First-principles data

Formula  Space group  Theory  Result
RbAlSiS<sub>4</sub>  No. 82  HSE06  calculated band gap 4.73 eV
B<sub>3</sub>O<sub>4</sub>F  No. 29  r2SCAN  volumetric mass density 2.90 g/cm³; decomposition energy ΔE<sub>d</sub> (compound minus competing phases) 15 meV/atom; E<sub>coh</sub> per atom 6.46 eV atom⁻¹
Ba<sub>4</sub>FeCrO<sub>4</sub>(CO<sub>3</sub>)<sub>2</sub>  No. 1  r2SCAN+U+rVV10  atomic volume 14.3 Å^3/atom
BaSrHf2N4  P4mm  G₀W₀@r2SCAN (with r2SCAN's spin-orbit coupling added)  calculated smallest direct gap from G0W0 with spin-orbit coupling 2.52 eV; calculated energy difference between the lowest direct and fundamental quasiparticle gaps (G₀W₀ including spin–orbit coupling) 0.01 eV